Formula	Symmetry	Case	Functional	Remark	Result
clean GaP(110)	-	etch step HBr(g) → Br (on 1 Ga) + H (on 1 P) (HBr splitting its H-Br bond, starting over Ga and P), 1.25 nm² cell	RPBE//r²SCAN+rVV10	not checked against measurements	ΔE_ads before reaction (negative if bound) 0.06 eV; ΔE from the separated reactants to the product -0.91 eV; relative energy of the most energetically favourable product found for the same dissociation (separated reactants taken as zero, bonding possibly unlike that in the equation) -1.10 eV
Be-Ge co-doped wurtzite GaN with 16.7% Be and 16.7% Ge on the cation sites	-	stress-free, one quasi-random Ga32Be8Ge8N48 cell	r²SCAN+rVV10	-	average Bader charge per Ga atom 1.66 e; average Bader charge per Be atom 1.73 e; average Bader charge per Ge atom 2.07 e; average Bader charge per N atom -1.74 e
c-Si	-	Ni–S complex (Ni(i)–S(Si)), charge +1, spin 1/2, about C1 symmetry, nucleus: Si with 4 Si at 2.34 to 2.36 Å, 7.01 Å from the atom with the most spin	r²SCAN on HSE06 geometries	the isotropic part lacks core polarization	²⁹Si isotropic hyperfine coupling constant -15.0 MHz; axial component b of the ²⁹Si hyperfine tensor (A∥ = a + 2b) -0.81 MHz
MgAl2O4 spinel	-	interstitial Ta atom	DD-RSH-CAM	a lower state may be missing; this method missed its lab check on levels	zero-phonon line (ZPL) for hole capture at q = +3 4.97 eV; relaxation energy E_rel (hole capture, initial charge +3) 1.47 eV; mean phonon energy of the q → q + 1 hole-capture transition with q = +3 93 meV; Huang–Rhys factor S (lower bound, hole capture, q = +3) 15.9; classical energy barrier for hole capture by multiphonon emission at charge +3 2.09 eV; photoluminescence peak energy for radiative recombination of a valence-band hole with the defect in charge state +3 3.50 eV
a-In-Ga-O (cation ratio In:Ga = 1:2)	-	O atom (neighbours Ga at 1.86 Å (which has 4 O), In at 2.06 Å (4 O), In at 2.14 Å (5 O)), defect-free, quenched sample 8, 1 eV broadening, energy scale calibrated to ZnO's measured peak	r²SCAN with a full core hole	such values missed their lab check; a learned potential made the glass	onset energy of the oxygen K-edge NEXAFS spectrum at the 0.25 Mb level 531.81 eV; absorption-weighted mean photon energy ⟨E⟩ at the O K edge from 528 to 548 eV 538.35 eV; E_peak (O K-edge XAS, peak 1 of 3) 533.0 eV; O K-edge absorption peak energy (2nd of 3 peaks) 537.1 eV; O K-edge absorption peak energy (3rd of 3 peaks) 540.6 eV
Hf2Si2O5N2 in the amorphous state	-	reaction Hf-O + HCl → Hf-Cl + H-O of one molecule with one Hf-O bond, at one 2.02 Å bond picked for a low transition state, with the attacked Hf bonded to 3 O and 2 N, and the leaving O to 1 Si and 1 Hf at an angle of 104° to the bond	PBE0-D3(BJ) on r²SCAN+rVV10 geometries	not checked against measurements; a learned potential made the glass; the search is unsure in glasses with a metal	energy of the molecular precursor state relative to the gas-phase molecule plus the empty glass 0.14 eV
H2O* on CO-precovered Mo(110), 12.5 CO nm⁻²	-	1.12 nm² cell	optB88-vdW//rev-vdW-DF2	the same calculation in rev-vdW-DF2 missed its lab check on clean surfaces	ΔE_ads (negative for stable adsorption) -0.31 eV; weakening of adsorption relative to the clean surface (positive if weaker) 0.37 eV
amorphous oxide with a metal composition of In:Ga:Zn = 5:1:6	-	O atom (bonded to 3 In and 1 Ga; 3.58 Å from the defect) at interstitial H (charge +1; as a hydroxyl; nearest metals In at 2.6 Å, Zn at 2.7 Å, In at 2.8 Å, In at 2.8 Å and Ga at 2.9 Å)	r²SCAN	such values missed their lab check; a learned potential made the glass	¹⁷O NMR quadrupolar coupling parameter C_Q 3.48 MHz; η_Q 0.59
shorted MIM structure of (001)-oriented P4mm PbTiO3 with (110)-oriented, oxygen-terminated IrO2 plates	-	11 cation planes thick, ending in TiO2, rutile IrO2 strained to fit the film, abrupt single-domain model	spin-polarized r²SCAN+rVV10 on geometries relaxed without spin	the same calculation in HSE06 missed its lab check; an electrode reconstructed; a band edge is near the Fermi level in r2SCAN+rVV10, so carriers may spill into the film	electron barrier height for polarization directed away from the interface 1.80 eV; Φ_n (P pointing toward the interface) 1.31 eV; p-type SBH (polarization away from the interface) 0.20 eV; hole injection barrier at the electrode to which the polarization points 0.69 eV
interface-adjacent O vacancy for o-HfO2(100) on a-SiO2	-	5.8 Å into the orthorhombic HfO2 from interface 1, total charge 0, reaction: among the atoms of the O vacancy + H2, a step that breaks Hf-H and forms Hf-H and Hf-H	r²SCAN	one path at one site in one model; a more direct path may be much lower; the start was held apart, and is no minimum; a doubtful saddle; no saddle lies above both ends; not checked against measurements	forward energy barrier 0.00 eV
cubic Y2O3	Ia-3	N on O's site next to Si on Y's site, charge -2, on the Y site with 6 O at 2.25 to 2.33 Å	r²SCAN	-	Bader charge of one O atom 2.0 Å from the defect center -1.59 e; Bader charge of one O atom 2.1 Å from the defect center -1.59 e; mean QTAIM charge q(Y) of 2 atoms 3.0 Å from the centre of the defect 2.15 e; Bader charge of one O atom 3.0 Å from the defect center -1.43 e; Bader charge of one Y atom 3.3 Å from the defect center 2.18 e; Bader charge of one O atom 3.3 Å from the defect center -1.42 e
amorphous oxide with a metal composition of In:Ga:Zn = 2:3:1	-	Zn atom (bonded to 4 O; 3.52 Å from the defect) at an O vacancy (charge 0; the missing O was bonded to 2 In and 2 Ga; nearest metals Ga at 1.6 Å, In at 2.0 Å, In at 2.2 Å, Ga at 2.2 Å and Zn at 3.5 Å)	HSE06 on r²SCAN geometries	such values missed their lab check; a learned potential made the glass	C_Q (e²qQ/h) of ⁶⁷Zn 29.2 MHz
As vacancy with added NH near the interface of Al2O3 on As-terminated In0.5Ga0.5As(001)	-	1.1 Å into the In0.5Ga0.5As from interface 1, the upper As-terminated (001) face of In0.5Ga0.5As against Al2O3	HSE	one site in one model; includes a wider rearrangement of the stack; not checked against measurements	BE relative to a free NH radical (positive = bound), charge state 0 initial and final 4.45 eV; BE relative to a free NH radical (positive = bound), charge state -1 initial and final 5.03 eV
O-site F in amorphous Ga-Zn mixed oxide ([Ga]:[Zn] = 1:5)	-	mean over sites	HSE	a learned potential made the glass; not checked against measurements; some of its traps are shallow in r2SCAN, and may ionise in a larger cell	transition level (1+/1-) below E_c -0.41 eV
Hf(NH3)I(a) → Hf(NH2)I(a) + H(a) on HfN(100)-Hf/N	-	-	r²SCAN+rVV10//rev-vdW-DF2	the same calculation in rev-vdW-DF2 missed its lab check; the barrier may be too low, as DFT didn't follow the whole path	reaction barrier measured from the adsorbed reactant 0.48 eV
N at a subsurface interstitial site of Al-terminated NiAl(100)	-	the most weakly bound atom of an adsorbed layer of 4.5 N atoms/nm² (3 per cell), with the others left on the surface, most stable site 2.15 to 4.3 Å deep	r²SCAN+rVV10 on rescaled rev-vdW-DF2 geometries	the same calculation in rev-vdW-DF2 missed its lab check on pure metals	relative energy (on-surface nitrogen taken as zero) 2.74 eV
corundum (Al2O3)	-	Si–C complex (Si(Al)–C(O)), charge +1, C1 symmetry, local vibrational mode: the only one, shared by the defect's C and Si	r²SCAN	-	fractional contribution of the defect's carbon atom to the kinetic energy of the mode 0.68; fractional contribution of the defect's silicon atom to the kinetic energy of the mode 0.21; angle between the c axis and the displacement of the defect C atom 53 °
a-Ga-Zn-O (cation ratio Ga:Zn = 1:2)	-	O atom (bonded to 1 Ga and 2 Zn; 2.66 Å from the defect) at an O vacancy holding one H (charge +1; as H on metal; the missing O was bonded to 2 Ga and 1 Zn; nearest metals Ga at 2.1 Å, Zn at 2.3 Å, Ga at 2.4 Å, Ga at 3.0 Å and Zn at 3.2 Å)	r²SCAN	such values missed their lab check; a learned potential made the glass; includes a lasting rearrangement of the glass	¹⁷O NMR quadrupolar coupling parameter C_Q 5.06 MHz; η_Q 0.07
w-AlN	-	Hf–Ge complex (Hf(Al)–Ge(Al)), charge 0, atom: Ge with 3 N at 1.97 to 1.98 Å, part of the defect	r²SCAN	-	QTAIM atomic charge of Ge in the ground state 1.03 e
wurtzite GaN	P6_3mc, hexagonal	Ca–Be complex (Ca(Ga)–Be(Ga)), in its lowest form at each charge	r²SCAN	not checked against measurements	lowest principal value of the elastic dipole tensor for q = -1, E_F = E_VBM (positive = expansive) 2.6 eV; elastic dipole tensor, middle principal component, q = -1, E_F at VBM, positive if the defect expands the lattice 3.9 eV; most positive principal value of the elastic dipole tensor for charge state -1, Fermi level pinned at the VBM (positive for an expansive defect) 5.5 eV
A-type La2O3	-	Co-for-La substitution, charge 0, spin 2, about Cs symmetry, nucleus: La with 7 O at 2.36 to 2.73 Å, 3.9 Å from the atom with the most spin, mean of 2 alike	r²SCAN on HSE06 geometries	hardly checked against measurements for such a metal; the isotropic part lacks core polarization	¹³⁹La isotropic hyperfine coupling constant 4.50 MHz; anisotropic HF constant b of ¹³⁹La (defined by A∥ = a + 2b) 0.91 MHz
MgZn7Se8 (magnesium zinc selenide)	F-43m, cubic	interstitial Au atom, an ordered alloy	HSE	-	d_NN(Au–Se) at q = +1 2.39 Å; d_NN(Au–Zn) at q = 0 2.53 Å
a-Ga-Zn-O (cation ratio Ga:Zn = 5:1)	-	O atom (bonded to 2 Ga and 1 Zn; 3.70 Å from the defect) at interstitial H (charge -1; as a hydroxyl; nearest metals Ga at 2.4 Å, Zn at 2.5 Å, Zn at 2.5 Å, Ga at 2.6 Å and Ga at 2.7 Å)	r²SCAN	not checked against measurements; a learned potential made the glass; metals trap two of the electrons; includes a lasting rearrangement of the glass; without the cell's charged background, about 0.2 eV higher per unit of positive charge; with the core hole its sign may differ	initial-state contribution to the O 1s binding energy shift from the average over O atoms in the defect-free film 0.20 eV; initial-state contribution to the O 1s binding energy shift, referenced to the same atom with no defect present 0.05 eV
protonolysis reaction In(OH)2F(g) + H2O(g) → In(OH)3(g) + HF(g)	-	-	CCSD(T)//ωB97X-D3(BJ)	-	298 K reaction enthalpy 24.8 kJ mol⁻¹